DFT results

We ran r2SCAN meta-GGA on orthorhombic AcRu₂C₂ (Fddd) and found that its volume is 15 Å³ per atom.
When Na2ThAs2 (P63/mmc) is calculated with r2SCAN meta-GGA, the density is 5.39 g/cm³, the energy above competing phases is 120 meV/atom and the cohesive energy is 3.70 eV/atom.
We ran r2SCAN meta-GGA on tetragonal Ta₂Os (I4/mmm) and found that its density is 18.41 g/cm³, its energy above competing phases is 24 meV/atom, its cohesive energy is 8.36 eV/atom and its states at Fermi level is 0.58 per eV per atom.
We ran r2SCAN meta-GGA on monoclinic Na₃ZnB₅O₁₀ (P2₁/c) and found that its volume is 11 Å³ per atom.
When hexagonal Mg₂Au₃PaO₆ (P6₃22) is calculated with r2SCAN meta-GGA, the density is 9.52 g/cm³, the energy above competing phases is 33 meV/atom and the cohesive energy is 5.21 eV/atom.
We ran r2SCAN+rVV10 on tetragonal Na₂PbF₆ (P4₂/mnm) and found that its volume is 15 Å³ per atom.
When hexagonal PaIr₃B₂ (P6/mmm) is calculated with r2SCAN meta-GGA, the energy of formation is -0.7 eV per atom.
When rhombohedral NbVIn₂C (R3m) is calculated with PET-OMat, on slabs that it relaxed and DFT didn't, the mean surface energy of the equilibrium shape, from slabs that a learned potential alone relaxed is 0.96 J/m², the share of the equilibrium shape on its main form of face, from slabs that a learned potential alone relaxed is 56 %, the flatness of the equilibrium shape, from slabs that a learned potential alone relaxed is 1.69, the elongation of the equilibrium shape, from slabs that a learned potential alone relaxed is 1 and the sphericity of the equilibrium shape, from slabs that a learned potential alone relaxed is 0.81.